Simulation summary

δ′-strontium metasilicate (space group P2₁/c), Alᵢ defect
functional: the study of a defect (r2SCAN, against HSE06's band edges)
defect formation energy at mid-gap under the most favorable growth conditions: 3.02 eV
interstitial formation energy at mid-gap (elemental reference): 1.61 eV

zincblende GeSi, Ni_{Si} defect
functional: the study of a defect (r2SCAN, against HSE06's band edges)
defect formation energy at mid-gap under the most favorable growth conditions: 2.48 eV

BeS₄Zn₃ (space group R3m), Ge_{S} defect
functional: the study of a defect (r2SCAN, against HSE06's band edges)
defect formation energy at mid-gap under the most favorable growth conditions: 2.57 eV

Ca2SnO4 (space group Pbam), Sc on Sn's site
functional: the study of a defect (r2SCAN, against HSE06's band edges, with one trapped carrier's self-interaction removed)
defect formation energy at mid-gap under the most favorable growth conditions: 0.49 eV

Cd₃STe₂ (space group P3m1), Cr_{Cd} defect
functional: the study of a defect (r2SCAN+rVV10, against HSE06's band edges)
defect formation energy at mid-gap under the most favorable growth conditions: 1.14 eV
E_form (lowest-energy defect site, midgap E_F, growth conditions favouring the defect): 1.14 eV

CdMg₂Se₃ (space group Cc), Gaᵢ defect
functional: the study of a defect (r2SCAN+rVV10, against HSE06's band edges)
defect formation energy at mid-gap under the most favorable growth conditions: 1.54 eV
interstitial formation energy at mid-gap (elemental reference): 1.54 eV

beta-MgMoO4 (space group C2/m), interstitial Na
functional: the study of a defect (r2SCAN, against HSE06's band edges, with one trapped carrier's self-interaction removed)
defect formation energy at mid-gap under the most favorable growth conditions: 0.21 eV
interstitial formation energy at mid-gap (elemental reference): -2.02 eV

C₂N₂S₂Se (space group Pnma), P_{S} defect
functional: the study of a defect (r2SCAN+rVV10, against HSE06's band edges)
defect formation energy at mid-gap under the most favorable growth conditions: 2.09 eV

Cd₂P₄SiSn (space group I4̄), Cr_{Sn} defect
functional: the study of a defect (r2SCAN, against HSE06's band edges)
defect formation energy at mid-gap under the most favorable growth conditions: 1.35 eV
E_form (lowest-energy defect site, midgap E_F, growth conditions favouring the defect): 1.35 eV

O₁₆Sr₂Zr₇ (space group R3̄), Znᵢ defect
functional: the study of a defect (r2SCAN, against HSE06's band edges)
defect formation energy at mid-gap under the most favorable growth conditions: 1.58 eV
interstitial formation energy at mid-gap (elemental reference): 1.58 eV

Cu₂GeS₂Te (space group Imm2), Ni_{Cu} defect
functional: the study of a defect (r2SCAN, against HSE06's band edges)
defect formation energy at mid-gap under the most favorable growth conditions: 0.65 eV

Hg₂Se₃Zn (space group Cc), Alᵢ defect
functional: the study of a defect (r2SCAN+rVV10, against HSE06's band edges)
defect formation energy at mid-gap under the most favorable growth conditions: 0.59 eV
interstitial formation energy at mid-gap (elemental reference): -1.24 eV